At the WC level, Sr<sub>4</sub>MgS<sub>5</sub> (I4/mmm) shows a hole mass (harmonic mean over directions) of 0.554 m_e.
At the r2SCAN+D3(BJ) level, Mg<sub>2</sub>SnSiN<sub>4</sub> (I-42m) (-4.5% uniaxial strain along [100]) shows a lowest optical phonon at the zone centre (negative if imaginary) of 202.6 cm⁻¹, a mean electronic relative permittivity of 4.891 and a long-wavelength refractive index (mean over directions) of 2.212.
According to TM, GaAlBAs<sub>3</sub> (P3m1) (at 7.5 GPa) (remark: doubtful: the cell isn't fully relaxed) has a volume of 18.1 Å³/atom.
At the DFT-PBEsol level, Al3NP2 (P3m1) (remark: without LO-TO splitting) shows a top optical phonon of 666 cm-1.
At the DFT-PBEsol level, Y<sub>2</sub>PdZnO<sub>6</sub> (R-3) shows a lowest optical phonon at the zone centre (negative if imaginary) of 123.7 cm⁻¹.
According to PET-MAD-S 1.6+D3(BJ) (machine-learned potential), Mg<sub>2</sub>AgSb (Fm-3m) has a volume of 20.4 Å³/atom.
According to B3LYP, CaCdAsCl (R-3m) (on the lattice of CaZnAsCl) has a calculated band gap of 2.51 eV.
According to DFT-PBEsol, CaPbO<sub>2</sub>S (P4mm) has an energy of formation of -1.55 eV/atom.
According to BEEF-vdW, CsMgSbBr6 (P312) (at 1.5 GPa) has a volume of 36.9 Å³/atom.
According to GFN1-xTB (tight binding), wurtzite InP (P6<sub>3</sub>mc) (+1.5% uniaxial strain along [1-100]) has an energy relative to the unstrained cell of 1.321 meV/atom and a uniaxial stress, positive in tension of 1.086 GPa.
According to DFT (r2SCAN), MgCdHg<sub>3</sub>S<sub>5</sub> (R3m) (-3% biaxial strain in the (10-10) plane) (remark: without LO-TO splitting) has a top optical phonon of 371 cm-1.
According to SevenNet-l3i5 (machine-learned potential), BaAlF<sub>6</sub> (Fm-3m) has an energy of formation of -3.24 eV/atom.